With LDA, we obtain for RbK3AuICl2 (Pm, monoclinic) (remark: doubtful: it includes the strain energy of another functional's geometry) an energy of mixing from Rb4AuICl2 and K4AuICl2 in the P2/m structure of 4.749 meV/atom.
With LDA, we obtain for KRb3AuICl2 (Pm) (remark: doubtful: it includes the strain energy of another functional's geometry) an energy of mixing from Rb4AuICl2 and K4AuICl2 in the P2/m structure of 0.860 meV/atom.